Calculated properties

Crystal & Case & Method & Remark & Energy to move that O into the electrode [eV] \\
\hline
zero-bias MIM junction of FE Hf0.5Zr0.5O2(001) (Pca2_1) with Nb(110) on both sides & 8 cation planes thick, ordered alloy, bcc Nb strained to fit the film, abrupt single-domain model, polarization counted from cubic fluorite, polarized from bottom to top, with one O moved from the film's outermost layer into the electrode at the bottom interface, one per 79 Å², neutral cell & PBEsol on r2SCAN+rVV10 geometries & the same calculation in r2SCAN+rVV10 missed its lab check & 0.85 \\
zero-bias MIM junction of FE Hf0.5Zr0.5O2(001) (Pca2_1) with Pd(110) on both sides & 8 cation planes thick, ordered alloy, fcc Pd strained to fit the film, abrupt single-domain model, polarization counted from cubic fluorite, polarized from bottom to top, with one O moved from the film's outermost layer into the electrode at the bottom interface, one per 79 Å², neutral cell & spin-polarized r2SCAN+rVV10 on geometries relaxed without spin & the same calculation in r2SCAN+rVV10 missed its lab check; an electrode reconstructed; the defect may be spread over several sites; includes a slide or shear of the stack & 2.53 \\
FE Hf0.5Zr0.5O2 (orthorhombic, Pca21, (001) orientation) contacted on both sides by ZrN(001) electrodes shorted together & 8 cation planes thick, ordered alloy, rock-salt ZrN strained to fit the film, abrupt single-domain model, polarization counted from cubic fluorite, polarized from bottom to top, with one O moved from the film's outermost layer into the electrode at the top interface, one per 53 Å², neutral cell & RPBE on r2SCAN+rVV10 geometries & the same calculation in r2SCAN+rVV10 missed its lab check & 3.05 \\